When Au₂AsPS₈ [C2] is calculated with r2SCAN, the density ρ is 4.375 g/cm³, the average nearest-neighbor distance ⟨dNN⟩ is 2.169 Å, the a-axis length is 8.974 Å, the b lattice parameter is 7.344 Å, the c-axis lattice parameter is 8.831 Å and the lattice angle β of the conventional cell is 99.39 deg.

We ran r2SCAN on TaTi2Mo5 [I4/mmm] and found that its density ρ is 9.883 g/cm³, its average nearest-neighbor distance ⟨dNN⟩ is 2.736 Å, its a-axis length is 4.471 Å, its c-axis lattice parameter is 12.72 Å and its average distance from the Ti site to its 8 nearest neighbors is 2.752 Å.